Computed values

| formula | space group | functional | result |
|---|---|---|---|
| triclinic Cs$_{6}$Lu$_{8}$O$_{12}$(O$_{2}$)$_{3}$ | P$\bar{1}$ | r²SCAN | cell volume per atom 18.4 A^3/atom |
| orthorhombic Si$_{16}$BC$_{14}$N | Pmm2 | r²SCAN | ΔH$_{f}$ -0.30 eV per atom |